Simulation summary

## Sc<sub>5</sub>Ge<sub>3</sub> [P6<sub>3</sub>/mcm], +2.4% [1-100] uniaxial strain, lateral dimensions fixed
HISS results
calculated band gap: 0.00 eV

## Pb<sub>4</sub>CdS<sub>4</sub>Te [I4/m]
r2SCAN meta-GGA results
calculated band gap: 0.92 eV